DFT results

| crystal | case | functional | remark | oxygen-17 isotropic hyperfine coupling (HFC) [MHz] | smallest-magnitude principal component of the oxygen-17 hyperfine interaction [MHz] | principal ¹⁷O HFCC (middle in magnitude) [MHz] | largest-magnitude principal component of the oxygen-17 hyperfine interaction [MHz] |
|---|---|---|---|---|---|---|---|
| amorphous InGaZnO4 of low density (5.24 g/cm³) | O atom (neighbours Ga at 1.84 Å (which has 3 O), Zn at 1.99 Å (4 O), In at 2.04 Å (4 O); 3.5 Å from the defect) at an O vacancy holding one H (charge 0; as H on metal; the missing O was bonded to 2 In, 1 Ga and 1 Zn; nearest metals Zn at 1.7 Å, Ga at 1.9 Å, In at 2.3 Å, In at 2.6 Å and In at 3.9 Å) | DFT (r2SCAN) | not checked against measurements; a learned potential made the glass; this form is never the stable one in HSE06 | -67.9 | -55.3 | -56.2 | -92.1 |
| Ga-Zn-O in the amorphous phase (Ga:Zn at. ratio 5:1) | O atom (neighbours Ga at 1.79 Å (which has 3 O), Ga at 1.92 Å (5 O), Ga at 2.02 Å (5 O); 3.16 Å from the defect) at an O vacancy with one H 2.2 Å away (charge 0; as H on metal; the missing O was bonded to 2 Ga and 1 Zn; the metals nearest to the vacant site are Ga at 1.8 Å, Ga at 2.0 Å, Zn at 2.4 Å, Ga at 3.1 Å and Ga at 3.1 Å) | DFT (r2SCAN) | not checked against measurements; a learned potential made the glass; this form is never the stable one in HSE06 | -34.9 | -17.5 | -18.1 | -69.2 |
| In-Zn-O in the amorphous phase (In:Zn at. ratio 5:1) | O atom (neighbours Zn at 1.92 Å (which has 4 O), In at 2.08 Å (5 O), In at 2.26 Å (6 O); 2.75 Å from the defect) at an O vacancy with one H 2.6 Å away (charge 0; as H on metal; the missing O was bonded to 3 In; the metals nearest to the vacant site are In at 2.0 Å, In at 2.1 Å, In at 2.3 Å, Zn at 3.3 Å and Zn at 3.3 Å) | HSE06 on r2SCAN geometries | not checked against measurements; a learned potential made the glass; it may ionize in a larger cell; this form is never the stable one in HSE06 | -47.9 | -36.8 | -37.8 | -69.0 |
| Ga-Zn-O in the amorphous phase (Ga:Zn at. ratio 1:2) | O atom (neighbours Ga at 1.84 Å (which has 4 O), Ga at 1.88 Å (3 O), Ga at 1.92 Å (4 O); 3.19 Å from the defect) at an O vacancy holding one H (charge 0; as H on metal; the missing O was bonded to 1 Ga and 2 Zn; nearest metals Zn at 1.2 Å, Ga at 1.7 Å, Zn at 2.5 Å, Zn at 3.3 Å and Ga at 3.4 Å) | DFT (r2SCAN) | not checked against measurements; a learned potential made the glass; it may ionize in a larger cell; this form is never the stable one in HSE06 | -35.6 | -27.9 | -28.1 | -50.9 |
| amorphous indium gallium zinc oxide with an atomic ratio of In:Ga:Zn = 10:1:1 | O atom (neighbours Ga at 1.90 Å (which has 4 O), Zn at 2.03 Å (5 O), In at 2.20 Å (3 O), In at 2.29 Å (5 O); 4.51 Å from the defect) at an O vacancy holding one H (charge 0; as H on metal; the missing O was bonded to 3 In and 1 Ga; nearest metals Ga at 1.8 Å, In at 2.3 Å, In at 2.5 Å, In at 2.8 Å and In at 3.5 Å) | LAK on r2SCAN geometries | not checked against measurements; a learned potential made the glass; it may ionize in a larger cell; this form is never the stable one in HSE06 | -48.0 | -37.8 | -38.2 | -68.0 |